{"formula": "bare (100)-oriented silicon surface with asymmetric dimers in a primitive (2×2) pattern", "case": "surface Si atom (bonded to 3 Si, and to B of the adsorbate; 0.3 Å below the adsorbate-free surface's top heavy atom) beside reacted BF3 (split into BF2 (on Si) and F (on Si)), coverage 0.85 per nm²", "xc": "HSE06 ΔSCF on r²SCAN+rVV10 geometries", "remark": "its lab check passed, but had no case like this; other products may be lower", "Si 2p3/2 XPS peak position on a binding-energy scale zeroed at the adsorbate-free surface's vacuum level and calibrated with one measured line [eV]": 104.21, "Si 2p3/2 binding energy shift relative to the substrate peak [eV]": -0.08}
{"formula": "bare CoSi2(111), ending in a Si-Co-Si trilayer", "case": "surface Si atom (bonded to 2 Co and 2 Si, and to N of the adsorbate; level with the adsorbate-free surface's top heavy atom; one of 2 alike) beside intact adsorbed NH, coverage 0.91 per nm²", "xc": "RPBE ΔSCF on r²SCAN+rVV10 geometries", "remark": "its lab check passed, but had no case like this; a bond of the surface opens", "binding energy of the Si 2p3/2 photoemission line (zero at the Fermi level, calibrated using one measured line) [eV]": 99.49, "Si 2p3/2 binding energy shift relative to the substrate peak [eV]": 0.00}
{"formula": "hydroxyl-terminated α-Al2O3(0001) at a bridging OH coverage of 15.3 nm⁻²", "case": "Si atom (in H2ISi; bonded to 2 H and I, and to O of the surface) of the adsorbed product of the step O-H* + SiH2I2 → O-SiH2I* + HI, coverage 0.73 per nm²", "xc": "HSE06 ΔSCF on r²SCAN+rVV10 geometries", "remark": "its lab check passed, but had no case like this; the product may have lower forms", "Si 2p3/2 XPS peak position on a binding-energy scale zeroed at the adsorbate-free surface's vacuum level and calibrated with one measured line [eV]": 105.93}
{"formula": "a-SiO2 with OH coverage of 4.1 nm⁻²", "case": "Si atom (bonded to 2 H, and to O of the surface) of intact adsorbed SiH2, coverage 0.69 per nm²", "xc": "r²SCAN ΔSCF on r²SCAN+rVV10 geometries", "remark": "its lab check passed, but had no case like this; one small patch, and a learned potential made the glass; the surface is metastable, as it has a lower form; at best metastable, as a reacted form is lower", "Si 2p3/2 XPS peak position on a binding-energy scale zeroed at the adsorbate-free surface's vacuum level and calibrated with one measured line [eV]": 106.16, "Si 2p3/2 binding energy shift relative to the substrate peak [eV]": -2.70, "initial-state component of the Si 2p3/2 binding energy shift with respect to the substrate line [eV]": -2.49, "Si 2p3/2 XPS shift due to final-state effects, measured from the substrate's own peak [eV]": -0.21}
{"formula": "amorphous Si3N4 with 4.3 F and 4.3 NH per nm²", "case": "surface Si atom (bonded to F and 3 N; 2.2 Å below the surface's top heavy atom)", "xc": "PBEsol ΔSCF on r²SCAN+rVV10 geometries", "remark": "its lab check passed, but had no case like this; one small patch, and a learned potential made the glass; the surface is metastable, as it has a lower form", "Si 2p3/2 core-electron binding energy (CEBE) relative to vacuum after calibration to a single measured line [eV]": 107.24, "Si 2p3/2 binding energy shift relative to the substrate peak [eV]": 0.38}
{"formula": "(100)-oriented Si0.5Ge0.5 in the 2×1 dimer reconstruction with one chemisorbed Cl at every dimer atom", "case": "surface Si atom (bonded to Cl, Si and 2 Ge; 2.1 Å below the surface's top heavy atom; one of 2 alike)", "xc": "r²SCAN ΔSCF on r²SCAN+rVV10 geometries", "remark": "one random arrangement of the alloy", "Si 2p3/2 core-electron binding energy (CEBE) relative to vacuum after calibration to a single measured line [eV]": 106.08, "Si 2p3/2 binding energy shift relative to the substrate peak [eV]": 0.77, "initial-state component of the Si 2p3/2 binding energy shift with respect to the substrate line [eV]": 0.56, "Si 2p3/2 XPS shift due to final-state effects, measured from the substrate's own peak [eV]": 0.21}
{"formula": "clean NiSi(010) (Pnma setting, b the shortest axis)", "case": "surface Si atom (bonded to 4 Ni and Si, and to C of the adsorbate; 0.1 Å above the adsorbate-free surface's top heavy atom; one of 2 alike) beside intact adsorbed pyridine, coverage 0.89 per nm²", "xc": "PBEsol ΔSCF on r²SCAN+rVV10 geometries", "remark": "its lab check passed, but had no case like this; the thin slab distorts; the surface is metastable, as it has a lower form", "binding energy of the Si 2p3/2 photoemission line (zero at the Fermi level, calibrated using one measured line) [eV]": 99.62, "Si 2p3/2 binding energy shift relative to the substrate peak [eV]": -0.14}
{"formula": "bare a-InGaZnO4 surface", "case": "Si atom (in Cl2HSi; bonded to H and 2 Cl, and to O of the surface) of reacted SiHCl3 (split into Cl2HSi (on O and Zn) and Cl (on Ga)), coverage 0.86 per nm²", "xc": "HSE06 ΔSCF on r²SCAN+rVV10 geometries", "remark": "its lab check passed, but had no case like this; one small patch, and a learned potential made the glass; other products may be lower", "Si 2p3/2 XPS peak position on a binding-energy scale zeroed at the adsorbate-free surface's vacuum level and calibrated with one measured line [eV]": 108.78}
{"formula": "bare C54-TiSi2(001)", "case": "surface Si atom (bonded to 4 Ti, and to 2 C and W of the adsorbate; 0.2 Å above the adsorbate-free surface's top heavy atom) beside intact adsorbed W(CO)6, coverage 0.64 per nm²", "xc": "r²SCAN ΔSCF on r²SCAN+rVV10 geometries", "remark": "its lab check passed, but had no case like this; the thin slab distorts; the surface is metastable, as it has a lower form; at best metastable, as a reacted form is lower", "binding energy of the Si 2p3/2 photoemission line (zero at the Fermi level, calibrated using one measured line) [eV]": 99.74, "Si 2p3/2 binding energy shift relative to the substrate peak [eV]": 0.76, "initial-state component of the Si 2p3/2 binding energy shift with respect to the substrate line [eV]": 0.62, "Si 2p3/2 XPS shift due to final-state effects, measured from the substrate's own peak [eV]": 0.14}
{"formula": "gaseous (diethylamino)silane (SiH3(NEt2))", "case": "Si atom (bonded to 3 H and N), isolated molecule", "xc": "PBEsol ΔSCF on r²SCAN+rVV10 geometries", "Si 2p3/2 core-electron binding energy (CEBE) relative to vacuum after calibration to a single measured line [eV]": 106.52, "Si 2p3/2 XPS peak shift in binding energy, referenced to Si with 4 bonded H neighbours in SiH4 vapour [eV]": -0.58}
{"formula": "OH-terminated m-HfO2(-111) (terminal OH: 2.3 nm⁻², bridging OH: 2.3 nm⁻²)", "case": "Si atom (in C2H7OSi; bonded to O and 2 C, and to O of the surface) of the adsorbed product of the step O-SiMe2(NMe2)* + H2O → O-SiMe2(OH)* + HNMe2 (earlier: SiMe2(NMe2)2 binds at O-H and loses NMe2 as HNMe2), coverage 0.76 per nm²", "xc": "PBEsol ΔSCF on r²SCAN+rVV10 geometries", "remark": "its lab check passed, but had no case like this; the product may have lower forms", "Si 2p3/2 XPS peak position on a binding-energy scale zeroed at the adsorbate-free surface's vacuum level and calibrated with one measured line [eV]": 106.49}
{"formula": "pristine Ru(0001)", "case": "Si atom (in Cl3Si; bonded to 3 Cl, and to 2 Ru of the surface) of reacted SiCl4 (split into Cl3Si (on Ru) and Cl (on Ru)), coverage 0.99 per nm²", "xc": "PBEsol ΔSCF on r²SCAN+rVV10 geometries", "remark": "its lab check passed, but had no case like this; other products may be lower", "binding energy of the Si 2p3/2 photoemission line (zero at the Fermi level, calibrated using one measured line) [eV]": 101.34}
{"formula": "4H-SiC(0001), with one H on each top Si atom", "case": "surface Si atom (bonded to 3 C, and to O and Ru of the adsorbate; 0.1 Å above the adsorbate-free surface's top heavy atom; one of 2 alike) beside reacted RuO4 (split into ORu (on C and Si) and 3 × OH (with H from the slab, on Si)), coverage 1.02 per nm²", "xc": "r²SCAN ΔSCF on r²SCAN+rVV10 geometries", "remark": "its lab check passed, but had no case like this; other products may be lower", "Si 2p3/2 XPS peak position on a binding-energy scale zeroed at the adsorbate-free surface's vacuum level and calibrated with one measured line [eV]": 105.94, "Si 2p3/2 binding energy shift relative to the substrate peak [eV]": 0.31, "initial-state component of the Si 2p3/2 binding energy shift with respect to the substrate line [eV]": 0.23, "Si 2p3/2 XPS shift due to final-state effects, measured from the substrate's own peak [eV]": 0.08}
{"formula": "pristine Mo(110)", "case": "Si atom (bonded to 4 O, and to Mo of the surface) of intact adsorbed Si(OEt)4, coverage 0.89 per nm²", "xc": "RPBE ΔSCF on r²SCAN+rVV10 geometries", "remark": "its lab check passed, but had no case like this; partly dissociated, with a bond stretched by over 18%", "binding energy of the Si 2p3/2 photoemission line (zero at the Fermi level, calibrated using one measured line) [eV]": 101.51}
{"formula": "pristine Co(0001)", "case": "Si atom (in Cl2Si; bonded to 2 Cl, and to 3 Co of the surface) of reacted SiHCl3 (split into Cl2Si (on Co), H (on Co) and Cl (on Co)), coverage 1.19 per nm²", "xc": "RPBE ΔSCF on r²SCAN+rVV10 geometries", "remark": "its lab check passed, but had no case like this; other products may be lower", "binding energy of the Si 2p3/2 photoemission line (zero at the Fermi level, calibrated using one measured line) [eV]": 100.36}
{"formula": "Ir(111) surface with a 1/4 ML (2×2) oxygen overlayer in fcc hollow sites", "case": "Si atom (in C6H14NSi; bonded to N, and to O and 2 Ir of the surface) of reacted SiH3(NiPr2) (split into C6H14NSi (on Ir and O), 2 × H (on Ir) and OH (with O from the slab, with no bond to the surface)), coverage 0.98 per nm²", "xc": "PBEsol ΔSCF on r²SCAN+rVV10 geometries", "remark": "its lab check passed, but had no case like this; other products may be lower", "binding energy of the Si 2p3/2 photoemission line (zero at the Fermi level, calibrated using one measured line) [eV]": 100.52}
{"formula": "bare RuAl(110) surface", "case": "Si atom (in H4NSi3; bonded to H and N, and to 2 Ru and Al of the surface) of reacted trisilylamine (split into H4NSi3 (on Al and Ru) and 5 × H (on Ru)), coverage 1.00 per nm²", "xc": "PBEsol ΔSCF on r²SCAN+rVV10 geometries", "remark": "its lab check passed, but had no case like this; other products may be lower", "binding energy of the Si 2p3/2 photoemission line (zero at the Fermi level, calibrated using one measured line) [eV]": 99.42}
{"formula": "gaseous dimethoxydimethylsilane (SiMe2(OMe)2)", "case": "Si atom (bonded to 2 O and 2 C), isolated molecule", "xc": "PBEsol ΔSCF on r²SCAN+rVV10 geometries", "Si 2p3/2 core-electron binding energy (CEBE) relative to vacuum after calibration to a single measured line [eV]": 106.76, "Si 2p3/2 XPS peak shift in binding energy, referenced to Si with 4 bonded H neighbours in SiH4 vapour [eV]": -0.34}
{"formula": "bare h-La2O3(0001)", "case": "Si atom (in C3H9Si; bonded to 3 C, and to O of the surface) of the adsorbed product of the step SiMe3(NMe2) → SiMe3* + NMe2*, coverage 0.83 per nm²", "xc": "HSE06 ΔSCF on r²SCAN+rVV10 geometries", "remark": "its lab check passed, but had no case like this; the product may have lower forms; a little less sure, as it converged slowly", "Si 2p3/2 XPS peak position on a binding-energy scale zeroed at the adsorbate-free surface's vacuum level and calibrated with one measured line [eV]": 105.48}
{"formula": "pristine Rh(111)", "case": "Si atom (in C2H6NSi; bonded to N, and to 3 Rh of the surface) of reacted SiH3(NMe2) (split into C2H6NSi (on Rh) and 3 × H (on Rh)), coverage 1.01 per nm²", "xc": "PBEsol ΔSCF on r²SCAN+rVV10 geometries", "remark": "its lab check passed, but had no case like this; other products may be lower", "binding energy of the Si 2p3/2 photoemission line (zero at the Fermi level, calibrated using one measured line) [eV]": 99.48}
{"formula": "gaseous (hexafluoroacetylacetonato)(vinyltrimethylsilane)copper (Cu(hfac)(vtms))", "case": "Si atom (bonded to 4 C), isolated molecule", "xc": "HSE06 ΔSCF on r²SCAN+rVV10 geometries", "remark": "its lab check passed, but lacked some of these elements", "Si 2p3/2 core-electron binding energy (CEBE) relative to vacuum after calibration to a single measured line [eV]": 106.02, "Si 2p3/2 XPS peak shift in binding energy, referenced to Si with 4 bonded H neighbours in SiH4 vapour [eV]": -1.08}